Simulation summary

(101)-oriented alpha-cristobalite SiO₂ with 4.9 Q3 Si-OH surface sites per nm², band of the O-H stretch of hydrogen-bonded OH bonded to Si (one mode per cell) at the reacting site after the step Hf-O-H* + SiMe3(NMe2) → Hf-O-SiMe3* + HNMe2 (earlier: HfCl4 binds at O-H and loses Cl as HCl, then H2O replaces the grafted group's Cl with OH, releasing HCl (three times)), cell area 1.6 nm² by DFT-PBEsol (remark: not checked against measurements; another conformer than in r2SCAN+rVV10; a dipole slope is far from the other methods'; the product may have lower forms; rough, from few k-points) => IR intensity per cell summed over both in-plane directions 1400 km/mol
initially adsorbate-free Cu(111) slab with O added at an areal density of 4.6 nm⁻², recoil ejection of CuO from the surface, kick along the outward normal to the group CuO as a whole with ligands that it shared with its neighbours, which has 9 Cu-Cu and 2 O-Cu bonds to the surface and whose Cu lies 1.10 Å below the highest atom, 0.66 nm² cell at 0 K by PBEsol on r2SCAN geometries (remark: the same calculation in r2SCAN missed its lab check on differences between elements' cohesive energies) => unrelaxed removal energy of neutral CuO (all atoms fixed) 6.72 eV
LaF₃(0001) surface, ligand transfer F* + HCOOH → HCOO* + HF, which hands HCOO to a top La atom (originally bonded to 9 F), 1.33 nm² surface cell by r2SCAN+rVV10 (remark: not checked against measurements) => initial-state adsorption energy E_ads (negative values indicate binding) -1.02 eV, ΔEr from isolated reactants to desorbed products 0.00 eV, energy of reaction from the isolated reactants to the adsorbed products, without desorption -0.96 eV, desorption energy of the gaseous reaction product 0.96 eV
NH₂/NH-terminated β-Si₃N₄(0001) with 6.0 NH₂ nm⁻² and 6.0 NH nm⁻², surface N atom (bonded to 2 H and Si, and to Cr of the adsorbate; donating an H bond to N; level with the adsorbate-free surface's top heavy atom) beside the adsorbed product of the step Cr(CO)6 → Cr(CO)5* + CO, surface coverage 0.67 nm⁻² by r2SCAN ΔSCF on r2SCAN+rVV10 geometries (remark: its lab check passed, but had no case like this; the product may have lower forms) => N 1s core-level binding energy (CLBE, from the surface's pre-adsorption vacuum level, aligned to one measured peak) 402.38 eV, ΔBE(N 1s) vs. the substrate peak 1.96 eV, initial-state term of ΔEB(N 1s) relative to the substrate line 1.51 eV, ΔBE_final(N 1s) vs. substrate peak 0.45 eV
amorphous In-Ga-Zn oxide (In:Ga:Zn = 2:3:1), O atom (bonded to 2 In and 2 Ga; to 2 In and 1 Ga without the defect; 3.32 Å from the defect) at an O vacancy with one H 3.4 Å away (charge -1; as H on metal; the missing O was bonded to 2 In, 1 Ga and 1 Zn; the metals nearest to the vacant site are In at 1.5 Å, In at 1.8 Å, In at 2.6 Å, In at 2.8 Å and Ga at 3.4 Å) by DFT-r2SCAN (remark: such values missed their lab check; a learned potential made the glass; metals trap two of the electrons, and in HSE06 such forms are almost never as stable as charge +1) => C_Q(¹⁷O) -3.50 MHz, η (EFG) 0.48
splitting of adsorbed Al(N(CH₃)₂)F₂ into surface-bound Al(N(CH₃)₂)F and one fluorine adatom on the Al/Ru-terminated (110) face of RuAl by harmonic transition-state theory on RPBE//rev-vdW-DF2 => log10 k_fwd (s⁻¹) at 200 °C 6.1, log10 k_fwd (s⁻¹) at 300 °C 7.4, log10 k_fwd (s⁻¹) at 400 °C 8.3, base-10 logarithm of the per-site reverse rate constant in s⁻¹ at 300 °C and unit coverages 11.8, log10 of the reactive sticking probability at 300 °C -1.7
bare monoclinic HfO2(-111), one impact of a neutral 5 eV H atom, incident along the normal, on a line that passes 0.80 Å from O 1.2 Å below the top and 1.59 Å from Hf 1.2 Å below the top, slab at 0 K by DFT-r2SCAN (remark: not checked against measurements; one trajectory, not a mean; too near zero to tell its sign) => lasting energy change of the relaxed slab holding the H and whatever left it, at rest, relative to the untouched slab and the free projectile 0.21 eV
non-crystalline Ga-Zn oxide of metal composition Ga:Zn = 1:5, Ga atom (bonded to 4 O at 1.82 to 1.89 Å) (the higher in coupling of 2 such), non-defective cell, melt-quench realization 7 by HSE06 on r2SCAN geometries (remark: such values missed their lab check; a learned potential made the glass) => C_Q (e²qQ/h) of ⁷¹Ga 13.5 MHz
aqueous conversion of [HfF4(H2O)4] (dodecahedral, singlet) to [HfF4(H2O)2] (octahedral, singlet), water in the balanced reaction taken as liquid by r2SCAN-D4/SMD//B3LYP-D4 with no outer waters (remark: not checked against measurements) => ΔG°(25 °C) -24.0 kJ mol⁻¹
the reaction NiCp(NO)* → Ni(Cp)* + NO* on Al/Ni-terminated NiAl(110) precovered with 22.4 Ni per nm², 0.94 nm² cell by rev-vdW-DF2 (remark: this method missed its lab check on clean surfaces' barriers; the surface itself rearranges; the layer rearranges into a higher form than its reference, and a lower one may exist; it binds differently on the clean surface) => ΔETS relative to the clean surface (gas-phase reference for both) -1.59 eV
amorphous multicomponent oxide with In, Ga and Zn cations in a mole ratio of 1:4:1, O atom (bonded to 2 In and 1 Ga; 3.49 Å from the defect) at an O vacancy (charge +2; the missing O was bonded to 1 In and 2 Ga; nearest metals In at 1.8 Å, Ga at 2.2 Å, Ga at 2.5 Å, In at 3.2 Å and Ga at 3.5 Å) by DFT-r2SCAN (remark: not checked against measurements; a learned potential made the glass; includes a lasting rearrangement of the glass; without the cell's charged background, about 0.2 eV higher per unit of positive charge; with the core hole its sign may differ) => initial-state O 1s core-level shift (CLS) from the mean O binding energy in the defect-free film -0.24 eV, initial-state O 1s core-level binding energy shift relative to the same atom in the defect-free structure -0.37 eV
O diffusion along the coincidence interface of Cu(111) with N-terminated wurtzite AlN(000-1), matched at 13:9 surface cells, rotated by 13.9°, AlN strained by -2.2% and -2.2% by DFT-r2SCAN (remark: this method missed its lab check; an idealized interface; some host atoms leave their sites in the lowest form; the cell's two interfaces act on each other across the thin layer) => segregation energy, E_seg, with respect to the most stable bulk site in Cu (negative for attraction) -0.96 eV
dimolybdenum nitride (Mo₂N) in I4₁/amd, palladium in an interstitial position (Pdᵢ) by RPBE on r2SCAN geometries (remark: not checked against measurements; the host's order may not be its lowest; the perfect host can distort, which makes this less sure; a lower, disordered structure isn't counted) => heat of solution of Pd from bulk palladium 3.93 eV
Cl loss from adsorbed SiH₃Cl to give SiH₃* and Cl* on the Ni/Si termination of NiSi(111) after preadsorption of 2.6 PF₃/nm², surface cell area 1.16 nm² by optB88-vdW//rev-vdW-DF2 (remark: not checked against measurements; an adsorbed state may be short-lived) => reaction energy relative to isolated adsorbed species, without coadsorbate interactions -1.39 eV
h-BN in P63/mmc, C on B's site next to C on B's site, at the measured lattice, charge +1, C2v symmetry by DFT-r2SCAN => average C–N distance over 3 neighbors for the second of the defect's two C atoms 1.395 angstrom, ⟨d(C–N)⟩ over 3 N neighbors of one of the defect's two C atoms 1.395 angstrom, total spin moment m_spin 1 μ_B
P2O5-SiO2 glass with an atomic ratio Si:P of 8:1 (model composition Si₃₂P₄O₇₄), reaction P=O + HCl → P(Cl)-OH of one molecule with one P=O bond, for one 1.45 Å bond taken as typical, with the attacked P fourfold coordinated by O at 1.45, 1.57, 1.57 and 1.58 Å and the doubly bonded O 1-fold coordinated by P by transition-state theory on r2SCAN+rVV10 (remark: not checked against measurements; the glass is a bond-switching model; may be several orders of magnitude too high; no tunnelling or back reaction) => log10 of the first-order rate constant in s⁻¹ at 25 °C for a molecule adjacent to the bond -10.3, lg r at 25 °C (reaction frequency r per bond in s⁻¹, gas uptake equilibrated at 1 bar) -14.0
amorphous InGaZnO4 with 6.9 OH per nm², band of the bend of OH bonded to Ga (the higher in wavenumber of 2 such; one mode per cell) at the reacting site before the step O-ZrCl3* + H2O → O-ZrCl2(OH)* + HCl (earlier: ZrCl4 binds at O-H and loses Cl as HCl), 1.2 nm² cell by DFT-PBEsol (remark: not checked against measurements; one small patch, and a learned potential made the glass; other bonds also changed, which the equation doesn't show) => IR intensity per cell with the field normal to the surface 9.6 km/mol
gaseous SbOBr3, name: tribromooxoantimony by G0W0@ωB97X-D3(BJ)//ωB97X-D3(BJ) (remark: not checked against measurements) => binding energy of the occupied level numbered 2 from the HOMO, degenerate sets counted once 11.6 eV, binding energy of the occupied level numbered 3 from the HOMO, degenerate sets counted once 11.8 eV, binding energy of the occupied level numbered 4 from the HOMO, degenerate sets counted once 12.2 eV, binding energy of the occupied level numbered 5 from the HOMO, degenerate sets counted once 13.4 eV, binding energy of the occupied level numbered 6 from the HOMO, degenerate sets counted once 14.3 eV, binding energy of the occupied level numbered 7 from the HOMO, degenerate sets counted once 18.4 eV
3C-SiC in F-43m, V migration by the interstitial mechanism, path: the lowest for long-range travel, charge +2 by DFT-PBEsol (remark: a change of spin could lower the barrier; not checked against measurements) => Em 3.08 eV
Y₂O₃(111) (bixbyite, clean surface), O atom (in CH3O; bonded to C, and to 2 Y of the surface) of reacted MeOH (split into CH3O (on Y) and H (on O)), surface coverage 0.52 nm⁻² by HSE06 ΔSCF on r2SCAN+rVV10 geometries (remark: not checked against measurements; other products may be lower) => ΔBE(O 1s) vs. O bonded to H and C in MeOH(g) -3.54 eV
Al(CH₃CH(CH₂)CH₃)Cl* -> AlCl* + CH₃CH(CH₂)CH₃* on D023-ZrAl₃(110), Al terminated by r2SCAN+rVV10//rev-vdW-DF2 (remark: the same calculation in rev-vdW-DF2 missed its lab check) => barrier height from the adsorbed reactant to the transition state 0.54 eV
clean Rh(111) surface, band of the rock of CH3 bonded to Si (the higher in wavenumber of 2 such; 3 modes per cell) at the reacting site after the step SiMe3(NMe2) → SiMe3* + NMe2*, cell area 1.0 nm² by r2SCAN+rVV10 (remark: not checked against measurements; the product may have lower forms) => IR intensity per cell with the field normal to the surface 50 km/mol
a regular Hf-O bond near the interface of HfO2 on Ge(001), 1.8 Å into the amorphous HfO2 from interface 1, the upper (001) face of Ge against HfO2, total charge 0, reaction: among the atoms of Hf-O + H2O, a step that breaks Ge-Ge, O-Hf, O-Hf, Hf-O and O-H and forms Ge-O, Hf-O, Hf-O and O-H by RPBE + transition-state theory with a kT/h prefactor (remark: one path at one site in one model; a more direct path may be much lower; an end point may not be fully relaxed; the path dips below its start; r2SCAN's zero-point terms may not suit the hybrids; not checked against measurements) => base-10 logarithm of the zero-point-corrected forward rate in s⁻¹ at 125 °C -6.6, base-10 logarithm of the zero-point-corrected forward rate in s⁻¹ at 400 °C 1.6
silicon (Si), sulfur–sulfur defect pair (SSi–SSi), overall spin moment 0 μB when the defect charge is +2, 1 μB when it is +1 by DD-r2SCAN => ΔQ (+2/+1) 0.57 amu^½ Å, largest single-atom relaxation between charge states +2 and +1 0.03 angstrom